DFT results

At the rev-vdW-DF2 with spin-orbit coupling level, monolayer GaSe-type AlS on a polar monolayer of CuInP2S6 (√3×√3 on 1×1 cells, rotated by 30°, the polar layer strained to fit, the polar layer's dipole towards GaSe-type AlS, which lies on its side with the Cu) (remark: not checked against measurements) shows a conduction band offset (GaSe-type AlS's edge minus the polar layer's) of 0.124 eV and a conduction band edge of GaSe-type AlS relative to the vacuum below the polar layer of -4.805 eV.
According to TASK, a stack of pseudomorphic Si0.5Ge0.5 on Si(001) (interface 1) (remark: not checked against measurements) has a conduction band offset (CBM of Si less that of Si0.5Ge0.5) of -0.20 eV.
According to HSE06, a stack of pseudomorphic GaP on Si(001) (interface 1) (remark: not checked against measurements) has a conduction band offset (CBM of GaP less that of Si) of 0.33 eV.
According to HISS, a stack of pseudomorphic Ge on Si0.25Ge0.75(001) (interface 2) (remark: not checked against measurements) has a conduction band offset (CBM of Si0.25Ge0.75 less that of Ge) of -0.05 eV.